Simulation summary

| Crystal | Symmetry | Method | Refractive index at 589 nm (along a) | Refractive index at 589 nm (along b) | Refractive index at 589 nm (along c) |
|---|---|---|---|---|---|
| CeCmZr2O7 | Imma | r²SCAN+U shifted to the HSE06 gap | 2.09 | 2.08 | 2.08 |